First-principles data

Al substituting for Ga, with F added, near the a-Al2O3/a-InGaZnO4 interface, 0.4 Å into the amorphous InGaZnO4 from interface 1; HISS (remark: one site in one model; shallow levels aren't counted; includes a wider rearrangement of the stack; a charge that is stable in HSE06 wasn't tried in r2SCAN); q(E_F = E_VBM), a-InGaZnO4 2 e; charge state of lowest formation energy at the conduction band minimum of amorphous InGaZnO4 -1 e